First-principles data

When intermetallic Rh2Al [Pnma] is calculated with r²SCAN, the mean Bader charge on rhodium atoms is -1.03 e and the mean Bader charge on aluminum atoms is 2.06 e.

When K2S3 [Cmc21] is calculated with r2SCAN+rVV10, the mean Bader charge on potassium atoms is 0.81 e and the mean Bader charge on sulfur atoms is -0.54 e.

We ran r2SCAN+rVV10 on HgH2SCl2 [Cmc21] and found that its mean Bader charge on mercury atoms is 0.85 e, its mean Bader charge on hydrogen atoms is 0.14 e, its mean Bader charge on sulfur atoms is -0.02 e and its mean Bader charge on chlorine atoms is -0.56 e.

When Ce3CuSiS7 [P63] is calculated with r²SCAN, the mean Bader charge on cerium atoms is 1.91 e, the mean Bader charge on copper atoms is 0.40 e, the mean Bader charge on silicon atoms is 2.71 e and the mean Bader charge on sulfur atoms is -1.26 e.

We ran r²SCAN on FeAs (iron monoarsenide) [P63/mmc] and found that its mean Bader charge on iron atoms is 0.51 e and its mean Bader charge on arsenic atoms is -0.51 e.

We ran r2SCAN+rVV10 on Ca(SH)Br [P63mc] and found that its mean Bader charge on calcium atoms is 1.56 e, its mean Bader charge on hydrogen atoms is 0.02 e, its mean Bader charge on sulfur atoms is -0.79 e and its mean Bader charge on bromine atoms is -0.79 e.

We ran r²SCAN on intermetallic Y3Rh2IrIn3 [P-62m] and found that its mean Bader charge on yttrium atoms is 1.68 e, its mean Bader charge on rhodium atoms is -1.67 e, its mean Bader charge on iridium atoms is -1.72 e and its mean Bader charge on indium atoms is 0.01 e.

We ran r²SCAN on MgPd2Al9 [I41/amd] and found that its mean Bader charge on magnesium atoms is 1.47 e, its mean Bader charge on palladium atoms is -3.41 e and its mean Bader charge on aluminum atoms is 0.59 e.

When cesium yttrium fluoride (Cs3YF7) [Cm] is calculated with r²SCAN, the mean Bader charge on cesium atoms is 0.93 e, the mean Bader charge on yttrium atoms is 2.37 e and the mean Bader charge on fluorine atoms is -0.74 e.

We ran r²SCAN on BaHg(SeO3)2 [R-3] and found that its mean Bader charge on barium atoms is 1.73 e, its mean Bader charge on mercury atoms is 1.12 e, its mean Bader charge on selenium atoms is 1.98 e and its mean Bader charge on oxygen atoms is -1.14 e.

When L12 MnZn3 [Pm-3m] is calculated with r²SCAN, the mean Bader charge on manganese atoms is 0.44 e and the mean Bader charge on zinc atoms is -0.15 e.

We ran r²SCAN on EuYbH2Br2 [P4mm] and found that its mean Bader charge on europium atoms is 1.46 e, its mean Bader charge on ytterbium atoms is 1.52 e, its mean Bader charge on hydrogen atoms is -0.71 e and its mean Bader charge on bromine atoms is -0.78 e.

We ran r²SCAN on intermetallic Ti2NbFe [P4/mmm] and found that its mean Bader charge on titanium atoms is 1.06 e, its mean Bader charge on niobium atoms is -0.65 e and its mean Bader charge on iron atoms is -1.47 e.

We ran r²SCAN on potassium actinium tantalum oxide (KAc2TaO6) [C2/m] and found that its mean Bader charge on potassium atoms is 0.85 e, its mean Bader charge on actinium atoms is 2.28 e, its mean Bader charge on tantalum atoms is 2.84 e and its mean Bader charge on oxygen atoms is -1.38 e.

We ran r²SCAN on intermetallic Zr2CoNi6 [C2/m] and found that its mean Bader charge on zirconium atoms is 1.62 e, its mean Bader charge on cobalt atoms is -0.28 e and its mean Bader charge on nickel atoms is -0.49 e.

We ran r²SCAN on intermetallic Mn2Ir [Pnma] and found that its mean Bader charge on manganese atoms is 0.67 e and its mean Bader charge on iridium atoms is -1.33 e.